Computed values

Compound; Case; Method; Remark; Photon energy at which the O K-edge absorption cross section first reaches 0.25 Mb [eV]; O K-edge XAS centroid (528–548 eV) [eV]; Oxygen K-edge absorption peak energy (1st of 3 peaks) [eV]; Photon energy of O K-edge absorption peak 2 of 3 [eV]; Position of the 3rd of 3 oxygen K-edge X-ray absorption peaks [eV]
amorphous InGaZnO4 (a-InGaZnO4); "O atom (neighbours Ga at 1.97 Å (which has 4 O), Ga at 1.99 Å (4 O), Ga at 2.02 Å (4 O), Zn at 2.20 Å (5 O); 2.43 Å from the defect) at an O vacancy (charge +2; the missing O was bonded to 1 Ga and 2 Zn; nearest metals Zn at 1.9 Å, Ga at 2.1 Å, Zn at 2.6 Å, Zn at 2.8 Å and Zn at 3.3 Å), spectrum broadened by 1 eV, photon energies calibrated using the experimental ZnO peak"; r2SCAN with a full core hole; "such values missed their lab check; a learned potential made the glass"; 532.47; 538.59; 533.8; 539.4; 543.5